Calculated properties

formula	symmetry	functional	result
Pb5Cu(SeO3)4Cl4	#15	HSE06 hybrid DFT	magnitude of the largest Cu magnetic moment within atomic spheres 0.77 μ_B
K3Fe(PO4)2	#164	HSE06 hybrid DFT	magnitude of the largest Fe magnetic moment within atomic spheres 4.13 μ_B
K2TlVCl6	#2	HSE06 hybrid DFT	magnitude of the largest V magnetic moment within atomic spheres 1.75 μ_B
YbFeF6	R-3	HSE06 hybrid DFT	magnitude of the largest Fe magnetic moment within atomic spheres 4.15 μ_B; magnitude of the largest Yb magnetic moment within atomic spheres 0.98 μ_B
Na6VF12	#2	HSE06 hybrid DFT	magnitude of the largest F magnetic moment within atomic spheres 0.48 μ_B
CuTcO4Br	#2	HSE06 hybrid DFT	magnitude of the largest Cu magnetic moment within atomic spheres 0.68 μ_B
RbK2Ni2F7	#139	HSE06 hybrid DFT	magnitude of the largest Ni magnetic moment within atomic spheres 1.75 μ_B
Rb5F6	#12	HSE06 hybrid DFT	magnitude of the largest F magnetic moment within atomic spheres 0.18 μ_B